DFT results

amorphous HfO2 with 6.7 OH per nm², then modified (OH replaced by F: 6.7 per nm²), recoil ejection of HfF4 from the surface, kick along the outward normal to the group HfF4 as a whole with ligands that it shared with its neighbours, which has 2 Hf-O and 3 F-Hf bonds to the surface and whose Hf lies 1.90 Å below the highest atom, 1.19 nm² cell at 0 K, one trajectory after a recoil of 11.78 eV by r2SCAN molecular dynamics (remark: may be off, as the trajectory didn't conserve energy well; a learned potential made the glass) -> force on HfF4 at 20.04 fs (positive back toward the surface) 6.70 eV/Å, force on HfF4 at 41.04 fs (positive back toward the surface) 5.52 eV/Å, force on HfF4 at 65.04 fs (positive back toward the surface) 4.29 eV/Å, force on HfF4 at 100.96 fs (positive back toward the surface) 2.74 eV/Å, force on HfF4 at 150.64 fs (positive back toward the surface) 1.31 eV/Å, force on HfF4 at 220.03 fs (positive back toward the surface) 0.50 eV/Å